Calculated properties

r2SCAN+rVV10 predicts that orthorhombic CuLa2CsTeSe3 [Cmcm] has a size of the La NMR quadrupolar coupling C_Q of 11.7 MHz, a highest-frequency La NQR line of 2.37 MHz, an electric field gradient V_zz at Cu of -1.69 ×10²¹ V/m², an asymmetry parameter of the electric field gradient at Cu of 0.32, a size of the Cu NMR quadrupolar coupling C_Q of 9.00 MHz and a highest-frequency Cu NQR line of 4.58 MHz. r2SCAN predicts that orthorhombic GaZrH [Pnma] has a size of the Ga NMR quadrupolar coupling C_Q of 8.85 MHz, a highest-frequency Ga NQR line of 4.77 MHz, an electric field gradient V_zz at H of -0.32 ×10²¹ V/m², an asymmetry parameter of the electric field gradient at H of 0.05, a size of the H NMR quadrupolar coupling C_Q of 0.022 MHz and a highest-frequency H NQR line of 0.017 MHz. r2SCAN predicts that orthorhombic GaCu [Pnma] has a size of the Ga NMR quadrupolar coupling C_Q of 23.3 MHz and a highest-frequency Ga NQR line of 11.8 MHz. r2SCAN+rVV10 gives orthorhombic Al2SrTe2Se2 [Cccm] a size of the Al NMR quadrupolar coupling C_Q of 2.75 MHz, a highest-frequency Al NQR line of 0.773 MHz, an electric field gradient V_zz at Te of -22.3 ×10²¹ V/m², an asymmetry parameter of the electric field gradient at Te of 0.74, an electric field gradient V_zz at Se of -13.3 ×10²¹ V/m² and an asymmetry parameter of the electric field gradient at Se of 0.27. r2SCAN predicts that hexagonal ThRb2Si3O9 [P63/m] has a size of the Th NMR quadrupolar coupling C_Q of 81.2 MHz, a highest-frequency Th NQR line of 24.4 MHz, an electric field gradient V_zz at Si of 3.13 ×10²¹ V/m² and an asymmetry parameter of the electric field gradient at Si of 0.92. r2SCAN gives Ba2NiIrGa6 [R-3m] a size of the Ni NMR quadrupolar coupling C_Q of 10.6 MHz, a highest-frequency Ni NQR line of 5.32 MHz, an electric field gradient V_zz at Ga of -12.6 ×10²¹ V/m², an asymmetry parameter of the electric field gradient at Ga of 0.12, a size of the Ga NMR quadrupolar coupling C_Q of 52.2 MHz and a highest-frequency Ga NQR line of 26.2 MHz. r2SCAN+rVV10 gives LaGaTe2 [R-3m] a size of the Ga NMR quadrupolar coupling C_Q of 1.62 MHz, a highest-frequency Ga NQR line of 0.810 MHz, an electric field gradient V_zz at Te of 2.60 ×10²¹ V/m² and an asymmetry parameter of the electric field gradient at Te of 0.00. r2SCAN gives hexagonal ZrScCS [P-6m2] a size of the Zr NMR quadrupolar coupling C_Q of 5.04 MHz, a highest-frequency Zr NQR line of 1.51 MHz, an electric field gradient V_zz at C of 0.46 ×10²¹ V/m² and an asymmetry parameter of the electric field gradient at C of 0.00. r2SCAN gives tetragonal GaTh2 [I4/mcm] a size of the Ga NMR quadrupolar coupling C_Q of 26.7 MHz and a highest-frequency Ga NQR line of 13.4 MHz. r2SCAN gives titanite (calcium titanosilicate) [C2/c] a size of the Ti NMR quadrupolar coupling C_Q of 53.3 MHz, a highest-frequency Ti NQR line of 11.3 MHz, an electric field gradient V_zz at Si of 0.72 ×10²¹ V/m² and an asymmetry parameter of the electric field gradient at Si of 0.96. r2SCAN gives hexagonal Cu2La2GeSi [P-6m2] a size of the Ge NMR quadrupolar coupling C_Q of 10.2 MHz, a highest-frequency Ge NQR line of 1.70 MHz, an electric field gradient V_zz at Si of -1.14 ×10²¹ V/m² and an asymmetry parameter of the electric field gradient at Si of 0.00. r2SCAN gives perovskite bismuth indate [Pna21] a size of the In NMR quadrupolar coupling C_Q of 67.1 MHz and a highest-frequency In NQR line of 11.1 MHz.